Lu3GaZr2F20 (space group C2/c) | r2SCAN meta-GGA | magnetization M 0.00 μB/atom